First-principles data

We ran PBEsol on Ba4SbS2(110) surface (Cmcm, No. 63) (8.9 Å film) (remark: doubtful: the gap is so narrow that the bands may be crossed or inverted) and found that its theoretical lowest direct band-gap energy E_dir is 0.133 eV.